{"compound": "NiAl", "space_group": "Pm-3m", "system": "in uniaxial strain normal to (110), lateral lattice held", "method": "r2SCAN", "longitudinal stiffness coefficient in the linear elastic regime [GPa]": 324}